r2SCAN predicts that rhombohedral DyMg2Cr3S8 [R-3m] (remark: 4f moments left out) has a net magnetic moment μ of 0.0 μB/atom. r2SCAN predicts that monoclinic Cu2AlS3 [Cc] has a net magnetic moment μ of 0.0 μB/atom.